Crystal  Space group  Theory  Formation energy per atom [eV atom⁻¹]
AlRuO4  I4_1md, tetragonal  r2SCAN+U  -1.95